* bare Rh(111) surface, surface Rh atom (bonded to 9 Rh, and to C and 2 Co of the adsorbate; 0.1 Å above the adsorbate-free surface's top heavy atom) beside intact adsorbed dicobalt hexacarbonyl tert-butylacetylene, adsorption density 1.01 nm⁻²: RPBE ΔSCF on r²SCAN+rVV10 geometries (remark: its lab check passed, but had no case like this; partly dissociated, with a bond stretched by over 18%; at best metastable, as a reacted form is lower) binding energy of the Rh 3d5/2 photoemission line (zero at the Fermi level, calibrated using one measured line) 307.28 eV, rhodium 3d5/2 core-electron binding energy shift (ΔCEBE) from the same level in the substrate 0.06 eV
* reaction Ir(hfac)(CO)2* → Ir(hfac)(CO)* + CO* on Ir(111) precovered with 6.2 CH3 per nm², 1.61 nm² cell, hfac: hexafluoroacetylacetonate: RPBE//rev-vdW-DF2 (remark: the reactant is unbound in this method, so this means little) transition-state energy relative to the adsorbed reactant 0.27 eV
* activated complex in the gas-phase protolytic reaction between Ti(OH)I₃ and H₂O that yields Ti(OH)₂I₂ and HI, singlet pathway: ωB97X-D3(BJ) length of the developing hydrogen–iodine bond 1.80 angstrom, forming-bond H-I Mayer BO 0.64
* C (space group Fd-3m), interstitial C at the perfect 60° dislocation, Burgers vector 1/2⟨110⟩, line along ⟨110⟩, glide plane (111), core structure: glide set, with a 5/7 ring and its core atoms paired along the line, one defect per 10.1 Å of line: dielectric-dependent r²SCAN hybrid on r²SCAN geometries (remark: the same calculation in r2SCAN missed its lab check in Si) defect–dislocation interaction energy at defect charge q = 0, with attraction counted as positive 8.30 eV
* perovskite BaTiO₃ with 2 K at Ba sites and 2 Nb at Ti sites among 8 formula units, Cm (No. 8), single SQS cell at zero stress, a ≤ b ≤ c in the pseudocubic setting: DFT (LDA) (remark: the same calculation in r2SCAN+rVV10 missed its lab check; the cell is polar, so this may be a frozen ferroelectric's response) polar soft-mode frequency ωSM along a 132 1/cm, soft-mode frequency along the b axis 132 1/cm, c-axis soft-mode frequency 165 1/cm, soft-mode fraction of the ionic dielectric tensor component ε_ion,aa 0.31, relative weight of the soft mode in the phonon part of the permittivity (E ∥ b) 0.31, relative contribution of the soft mode to the lattice dielectric constant along c 0.40
* bare TiN(100), ordered monolayer of the thiol C11H22S (R-SH → RS* + ½ H2, R = undec-10-enyl), 3.74 molecules per nm², 1 per cell: BEEF-vdW on rev-vdW-DF2 geometries (remark: not checked against measurements) average reaction energy per adsorbate (uncoated surface and gas as reference, negative = favourable) -1.31 eV, substrate workfunction (WF) before SAM deposition 3.15 eV
* tantalum substituted for titanium at the (113) twin boundary in C54-structured TiSi₂, on the Ti site 0.5 Å from the boundary plane, 1 solute atom per 0.72 nm², a < b < c setting: DFT-r2SCAN (remark: not checked against measurements) segregation energy from substitutional solution in the TiSi₂ bulk (negative when the solute is bound) 0.19 eV
* a-Si₄O₅N₂, reaction Si-O + H2 → Si-H + H-O of one molecule with one Si-O bond, single typical site: bond length 1.62 Å, Si under attack with 3 O and 1 N neighbors, departing O with 2 Si neighbors and a bond angle of 124°: r²SCAN+rVV10 (remark: this method missed its lab check on reaction energies; a learned potential made the glass; the attacked bond doesn't fully break) net reaction energy E_rxn (reference: molecule in vacuum and empty glass matrix, negative values favorable) 2.01 eV
* SiC (space group F4̄3m), Li interstitial at the Si-core 30° Shockley partial dislocation, Burgers vector 1/6⟨112⟩, line along ⟨110⟩, glide plane (111), core structure: glide set, with its core atoms paired along the line, one defect per 12.3 Å of line: DFT-r2SCAN nearest-neighbor distance of Li in bulk, q = +1 1.89 angstrom, Löwdin charge of Li in the bulk, charge state +1 0.78 e
* amorphous ternary oxide containing gallium and zinc in a mole ratio of 2 to 1, O atom (of a hydroxyl; neighbours Ga at 1.93 Å (which has 4 O), Ga at 1.95 Å (4 O); H at 0.973 Å; 0.97 Å from the defect) at an O vacancy with two H 3.4 and 5.8 Å away (charge +2; as one H on metal and a hydroxyl; the missing O was bonded to 2 Ga and 1 Zn; the metals nearest to the vacant site are Ga at 1.7 Å, Ga at 2.0 Å, Zn at 2.2 Å, Ga at 3.3 Å and Zn at 3.4 Å): DFT-r2SCAN (remark: such values missed their lab check; a learned potential made the glass; includes a lasting rearrangement of the glass) C_Q (e²qQ/h) of ¹⁷O 7.15 MHz, asymmetry parameter η of the electric field gradient tensor 0.77
* RuTi (space group Pm-3m), Sn migration by the vacancy mechanism, on Ru's site, paired with a vacancy of Ru: DFT-r2SCAN (remark: a structure wasn't relaxed in its final electronic state) QTAIM charge of Sn in the ground-state configuration -0.97 e, μ(Sn) in the lowest-energy state 0 μ_B, defect relaxation volume in the ground state 4.6 Å3, nearest tin-titanium separation in the lowest-energy state 2.74 angstrom, nearest tin-ruthenium separation in the lowest-energy state 3.04 angstrom
* a-HfO₂/a-InGaZn₄O₇ stack, Ga atom (bonded to 3 O at 1.81 to 1.84 Å and 1 N at 1.91 Å; bonded to the added N; 4.9 Å into the amorphous InGaZn4O7 from the interface) at N on O's site with added H (charge 0; 6.8 Å into the amorphous InGaZn4O7 from the interface) in a stack: DFT-HSE06 (remark: one small model of the interface) IAO atomic charge of gallium in the electronic ground state 0.92 e
* ScCl₃ + HBr → ScBrCl₂ + HCl (gas-phase protonolysis): PW6B95-D3(BJ)//ωB97X-D3(BJ) (remark: the same calculation in ωB97M-V missed its lab check on transition metals' reaction enthalpies) reaction enthalpy ΔHr (298 K) -1.2 kJ/mol
* clean ZrN(100), ordered monolayer of the phosphonic acid C12H27O3P (R-PO(OH)2 → RPO3H* + ½ H2, R = dodecyl), surface density 4.77 molecules per nm², 1 in each cell: rev-vdW-DF2 number of gauche torsions along the tails, Ng 0 per cell, average number of bonds between adsorbate and surface, Nb 2 per molecule, bond length ⟨r(O_mol–Zr_surf)⟩ 2.20 angstrom
* first intermediate in the aqueous cleavage of the Si-Si bond of SiH2-Si on an edge of a ten-atom cage cut from silicon and capped with H, as on a (100) face (a cluster model of silicon) by NH2O⁻, 3 further explicit waters, etchant at 1 mol/L, associative path; at this point: adduct: B3LYP-D4/C-PCM silicon–silicon separation along the bond to the leaving group 2.358 angstrom, d(Si–O) of the new bond 1.890 angstrom, ∠(new bond, bond to LG) 93 deg
* O vacancy in the interfacial region of orthorhombic Hf₀.₅Zr₀.₅O₂(100) on amorphous Al₂O₃, o-Hf₀.₅Zr₀.₅O₂, 2.1 Å from interface 1, 2×Hf + 1×Zr coordination: TASK (remark: one site in one model; a metastable level in HSE06; the same calculation in HSE06 missed its lab check) trap level Et(0/-1) referenced to EV of orthorhombic Hf₀.₅Zr₀.₅O₂ 5.08 eV, trap level Et(-1/-2) referenced to EV of orthorhombic Hf₀.₅Zr₀.₅O₂ 4.78 eV
* m-ZrO₂, Sc atom occupying a Zr lattice site (ScZr), charge 0, spin 1/2, about C1 symmetry, nucleus: O with 3 Zr at 2.04 to 2.18 Å, 2.82 Å from the atom with the most spin: DFT-HSE06 (remark: a lower, rearranged state exists) l = 1 component of the spin population in the atom's PAW sphere 0.038 electrons
* α-cristobalite SiO₂(101) with OSiMe3 and OH coverages of 2.4 and 2.4 nm⁻², S atom (in F3S; bonded to 3 F, and to C of the surface) of reacted SF4 (split into CH3F3S (with CH3 from the slab, with no bond to the surface) and F (on Si)), adsorption density 0.61 nm⁻²: PBEsol ΔSCF on r²SCAN+rVV10 geometries (remark: not checked against measurements; one of several forms of this termination; other products may be lower) sulfur 2p3/2 core-electron binding energy shift (ΔCEBE) from S bonded to 4 F in gaseous SF₄ -3.95 eV
* clean (110) surface of InAs, reaction Be (adatom) + In (top layer) → Be (top layer) + In (adatom) (incorporation of an adatom), 1.57 nm² surface cell: r²SCAN+rVV10 (remark: not checked against measurements) incorporation energy ΔE (exothermic negative) -1.83 eV
* gaseous Fe(CO)4(N2), name: tetracarbonyl(dinitrogen)iron: binary-encounter-Bethe (BEB) theory on Hartree-Fock orbitals with an ωB97M-V threshold (remark: not checked against measurements; its ionization threshold is unsure) σ_ion (total, electron impact, 50 eV) 12.9 Å², σ_ion (total, electron impact, 70 eV) 14.9 Å², σ_ion (total, electron impact, 100 eV) 15.7 Å², σ_ion (total, electron impact, 200 eV) 14.0 Å², σ_ion (total, electron impact, 500 eV) 9.11 Å², σ_ion (total, electron impact, 1000 eV) 5.76 Å²
* BN (space group P63mc), (10-10) surface, wurtzite structure, 19.8 Å slab, relaxed in the 1×1 cell, cut between atomic planes 1.47 Å apart, with B and N outermost on both sides, for the B atom 0.17 Å below the outermost atom: DFT-r2SCAN z − z_bulk (z along the outward surface normal) -0.22 angstrom, in-plane displacement from the bulk position 0.12 angstrom, Bader effective charge Q 2.22 e, d_min(B-N) 1.387 angstrom
* C on O's site with added H near the interface of amorphous Al2O3 on bixbyite In2O3(001), 0.4 Å into the amorphous Al2O3 from interface 1: HISS (remark: one site in one model; a metastable level in HSE06; includes a wider rearrangement of the stack; the same calculation in HSE06 missed its lab check) position of the +2/+1 defect level above the bixbyite In₂O₃ valence band maximum 3.50 eV
* InGaZnO₄ (space group P2/m), W atom occupying an In lattice site next to a F atom occupying an O lattice site (WIn–FO), ordered cation sublattice, In site [6 O, avg. 2.19 Å] and O site [1 Ga + 3 In, avg. 2.15 Å], net moment 1 μB (charge +3) and 2 μB (charge +2): DFT-HSE06 (remark: the pair isn't bound at some charges; from an extrapolated curve; such barriers missed their lab check, and real ones can be far lower) Eb,n (classical, CC diagram, q = +3 before capture) 0.06 eV, Eb (Marcus), electron capture, q = +3 0.05 eV, hole capture barrier from Marcus theory (initial charge state +2) 0.48 eV
* fluorinated monoclinic HfO₂(001) with 7.6 × 10¹⁴ bridging F atoms/cm², Zn atom (bonded to 2 C, and to O of the surface) of intact adsorbed ZnEt2, adsorption density 0.95 nm⁻²: HSE06 ΔSCF on r²SCAN+rVV10 geometries (remark: its lab check passed, but had no case like this; one of several forms of this termination; the surface is metastable, as it has a lower form; its calibration, in a metal, may not carry over) binding energy Eb of the zinc 2p3/2 level with respect to the vacuum level of the surface without adsorbates (calibrated to one measured line) 1027.32 eV